When a neutral S-on-Ge antisite in SnGeS3Se (C2/m) (24-atom cell, from the pure elements) is calculated with r²SCAN (remark: doubtful: it includes the strain energy of another functional's geometry), the ΔEf is 2.14 eV. When the (11-20) surface of Cd2SeTe (P3m1) (4.4 Å film) is calculated with HSE06@PBE, the computed direct band gap is 2.934 eV. When V(Se)^{0} in orthorhombic GeSc2SeTe3 (#44) (35-atom supercell, elemental reference states) is calculated with AM05 (remark: doubtful: it includes the strain energy of another functional's geometry), the ΔEf is 2.41 eV. We ran PBEsol on a (1 0 0)-oriented surface of orthorhombic AgCuS (#63) (3.9 Å slab) and found that its electron affinity χ is 3.05 eV.